First-principles data

Sr8Ga7 [P213]; r2SCAN; bulk modulus B_0: 31 GPa
Au4 Ca5 [P21/c, No. 14]; r2SCAN; ε_2^inter(0.5 eV): 77; ε_2^inter(0.75 eV): 49; ε_2^inter(1 eV): 37; ε_2^inter(1.25 eV): 25; ε_2^inter(1.5 eV): 18; ε_2^inter(2 eV): 9.6
Ce1 Cu1 In1 S3 [Cmcm, No. 63]; r2SCAN; conduction-band effective mass: 25.00 m₀
Mg1 Rh3 Sr2 Zn4 [P-4m2, No. 115]; r2SCAN; real part ε_1 of the complex permittivity for 633 nm light: -5.6; dielectric loss factor ε″ at 633 nm wavelength: 16
Ca3SbP [R3c]; r2SCAN+rVV10; hull distance: 39 meV atom⁻¹; atomization energy per atom: 3.85 eV atom⁻¹; crystallographic density D_x: 2.92 g/cm^3; formation energy with SOC: -1.249 eV atom⁻¹
Li1 S6 Tl2 U2 [C2/m, No. 12]; r2SCAN+rVV10; plasma frequency: 0.38 eV; v_F,rms: 1.40 ×10⁵ m/s; resistivity–mean free path product (ρλ): 525 ×10⁻¹⁶ Ω m²; minimum plasma frequency: 0.01 eV; max. plasma freq.: 0.62 eV; resistivity × MFP along the best axis: 211 ×10⁻¹⁶ Ω m²
BiSc(PO4)2 [P-3m1]; r2SCAN; in-plane (ab) hole effective mass: 3.0 m₀; hole mass parallel to the c-axis: 15 m₀
Ba3LaRhO6 [R-3c]; r2SCAN; r²SCAN bandgap excluding SOC: 2.19 eV
Ru1 Ti1 Zr1 [Imma, No. 74]; r2SCAN; number of electrons in occupied 4d states per Zr atom: 3.0; normalized first moment of the occupied Zr 4d projected density of states about E_F: -1.72 eV; number of electrons in occupied 3d states per Ti atom: 2.9; normalized first moment of the occupied Ti 3d projected density of states about E_F: -1.65 eV; number of electrons in occupied 4d states per Ru atom: 7.4; normalized first moment of the occupied Ru 4d projected density of states about E_F: -2.54 eV
As2 O8 Ra3 [R-3m, No. 166]; r2SCAN; nearest-neighbour bond length d(As–O): 1.69 angstrom; nearest-neighbour bond length d(Ra–O): 2.69 angstrom
H6 K2 O6 Zr1 [R-3, No. 148]; r2SCAN; hull distance: 5 meV atom⁻¹; atomization energy per atom: 4.35 eV atom⁻¹; crystallographic density D_x: 2.82 g/cm^3
Br2 F4 Ir1 Tl2 [C2/m, No. 12]; r2SCAN+rVV10; m_e*[010]: 7.6 m₀; conduction-band effective mass at 2° from the normal to the (001) plane: 29 m₀; electron effective mass at 2° from the a axis: 33 m₀
BeHCl [Cmc21]; r2SCAN+rVV10; conduction-band mass along the layers: 0.62 m₀; conduction-band density-of-states effective mass: 1.3 m₀; effective conduction band density of states (300 K): 3.7e+19 cm⁻³; CB1–CB2 separation: 0.95 eV; hole effective mass m_h*: 1.9 m₀; m_h* (∥ layers): 1.9 m₀
Cu1 Ga2 Ni3 [P-3m1, No. 164]; r2SCAN; g(E_F): 0.51 per eV per atom
zirconium phosphate sulfate [Cc, No. 9]; r2SCAN; elastic constant C46: -11.9 GPa
Nb1 Rh2 Sc1 [P4/mmm, No. 123]; r2SCAN; volume-normalized absorption cross section of a small nanosphere in water (400–700 nm): 14 μm²/μm³; volume-normalized absorption cross section of a small nanosphere in water (700–1350 nm): 4.7 μm²/μm³
Ge1 Mg6 Pb2 [Immm, No. 71]; r2SCAN; V_zz(Pb): -4.69 ×10²¹ V/m²; lead electric field gradient (EFG) asymmetry parameter: 0.14; V_zz(Ge): 2.53 ×10²¹ V/m²; germanium electric field gradient (EFG) asymmetry parameter: 0.11; magnitude of the Ge quadrupole coupling constant: 12.0 MHz; highest NQR transition frequency for Ge: 2.00 MHz
C13H9IN2O2 [P-1, No. 2]; r2SCAN+rVV10 shifted to the HSE06 gap; RI at 589 nm (vibration direction 63° from b): 1.74; RI at 589 nm (vibration direction 31° from b): 2.03; refractive index n for 589 nm light polarised at 22° to the c axis: 2.29
TiPd2Zn [Fm-3m]; r2SCAN; plasma frequency: 4.41 eV; v_F,rms: 4.06 ×10⁵ m/s; resistivity–mean free path product (ρλ): 10.7 ×10⁻¹⁶ Ω m²
LaPd7P2 [I4/mmm]; r2SCAN; reflectivity at 450 nm: 47 %; reflectivity at 550 nm: 47 %; reflectivity at 633 nm: 46 %; reflectivity at 650 nm: 46 %
Ir1 Sc1 Zr2 [Immm, No. 71]; r2SCAN; reflectivity at 450 nm: 52 %; reflectivity at 550 nm: 56 %; reflectivity at 633 nm: 56 %; reflectivity at 650 nm: 56 %
perovskite LaErO3; r2SCAN; elastic constant C11: 268 GPa; elastic constant C12: 104 GPa; elastic constant C13: 117 GPa; elastic constant C22: 214 GPa; elastic constant C23: 106 GPa; elastic constant C33: 256 GPa
Cu1 Pt3 Y2 [P63/mmc, No. 194]; r2SCAN; mean atomic volume: 18 Å³/atom
F6 Sn2 V1 [P-3m1, No. 164]; HSE06; largest magnitude of the magnetisation integrated over one V-centred atomic sphere: 2.31 Bohr magnetons